Calculated properties

formula	space group	system	functional	result
AlNb2O6	P42/mnm	double counting: following, bands: r2scan, kelvin: 600	r2SCAN+DMFT at 600 K	smaller of the magnetic-ion shares of the valence and conduction band edge states in DMFT, taken as 0 when no gap exists or a wide band sets it 0.00 %
Tl3HSe2O8	C2/m	-	r2SCAN	G 9 GPa; Young's modulus (Y) 25 GPa